Calculations on lithium hopping between interstitial positions in rhombohedral perovskite lanthanum aluminium oxide (path: the lowest for long-range travel, charge +1) with HSE06 (remark: rough, as the host's stress is far from linear; depends on the cell's size; not checked against measurements) yield a migration volume (positive if pressure raises the barrier) of 2.4 Å³, a slope of the migration barrier with tensile biaxial strain in the (001) plane of -149 meV/%, a slope of the migration barrier with tensile strain under uniaxial stress along [100] (minimum over orientations) of -258 meV/% and a slope of the migration barrier with tensile strain under uniaxial stress along [100] (maximum over orientations) of 80 meV/%.